r²SCAN on HSE06 geometries predicts that a N interstitial (N_i) in aluminum nitride (AlN) (charge +1, spin 1, about Cs symmetry) has a spin population summed over all Al atoms of 0.14 electrons and a spin population summed over all N atoms of 1.86 electrons.
r²SCAN on HSE06 geometries gives a Cr–Al defect pair (Cr_i–Al_Si) in silicon (Si) (charge +1, spin 2, about Cs symmetry) a spin population summed over all Al atoms of 0.01 electrons, a spin population summed over all Cr atoms of 3.51 electrons and a spin population summed over all Si atoms of 0.48 electrons.
PBEsol on HSE06 geometries gives Al on Ga's site next to N on O's site in InGaZnO4 in P2/m (Ga and Zn ordered in rows, charge +2, spin 1/2, on the O site with 2 Ga and 2 Zn at a mean 1.99 Å, about Cs symmetry) a spin population summed over all Al atoms of 0.00 electrons, a spin population summed over all Ga atoms of 0.00 electrons, a spin population summed over all In atoms of 0.00 electrons, a spin population summed over all N atoms of 0.46 electrons, a spin population summed over all O atoms of 0.45 electrons and a spin population summed over all Zn atoms of 0.10 electrons.
PBEsol on HSE06 geometries gives a vacancy–Cl defect pair (V_Al–Cl_O) in corundum (alumina) (charge +1, spin 1/2, about C1 symmetry) (remark: the ground state is unsure) a spin population summed over all Al atoms of 0.01 electrons, a spin population summed over all Cl atoms of 0.19 electrons and a spin population summed over all O atoms of 0.80 electrons.
PBEsol on HSE06 geometries gives a Cu–Al defect pair (Cu_i–Al_Si) in alpha-quartz silica (charge +1, spin 1/2, about C1 symmetry) a spin population summed over all Al atoms of 0.00 electrons, a spin population summed over all Cu atoms of 0.60 electrons, a spin population summed over all O atoms of 0.39 electrons and a spin population summed over all Si atoms of 0.01 electrons.
DD-PBE0 on HSE06 geometries predicts that a vacancy–Al defect pair (V_Zn–Al_Zn) in zinc oxide (ZnO) (charge 0, spin 1/2, about C1 symmetry) has a spin population summed over all Al atoms of 0.00 electrons, a spin population summed over all O atoms of 0.98 electrons and a spin population summed over all Zn atoms of 0.02 electrons.
HSE06 predicts that a vacancy–Al defect pair (V_Ga–Al_Ga) in β-gallium oxide in C2/m (charge -1, spin 1, on the Ga site with 4 O at a mean 1.84 Å and the Ga site with 4 O at a mean 1.84 Å, about C2h symmetry) has a spin population summed over all Al atoms of 0.00 electrons, a spin population summed over all Ga atoms of -0.03 electrons and a spin population summed over all O atoms of 2.03 electrons.
HSE06 predicts that Al on Si's site in Si2N2O in Cmc21 (charge +1, spin 1, about C1 symmetry) has a spin population summed over all Al atoms of -0.01 electrons, a spin population summed over all N atoms of 1.87 electrons, a spin population summed over all O atoms of 0.15 electrons and a spin population summed over all Si atoms of -0.01 electrons.